## chalcostibite CuS2Sb (space group Pnma), point defect Au_Sb, on 1 of 8 sublattice sites
optB88-vdW results
remark: doubtful: it includes the strain energy of another functional's geometry
ΔE_sub: 1.0 eV

## Bi5In5Sn2 (space group C2/m), point defect Mg_Bi (12-fold site), on 1 of 15 sublattice sites
WC results
remark: doubtful: it includes the strain energy of another functional's geometry
ΔE_sub: -0.2 eV

## Ge3Pt4TaY2 (space group C222), point defect Au_Pt (site 3 of 3), on 1 of 12 sublattice sites
vdW-DF-cx results
remark: doubtful: it includes the strain energy of another functional's geometry
ΔE_sub: 1.4 eV

## Cl3LiZn (space group Cmc2_1), point defect Ga_Zn, on 1 of 6 sublattice sites
r²SCAN+D4 results
remark: doubtful: it includes the strain energy of another functional's geometry
ΔE_sub: 1.8 eV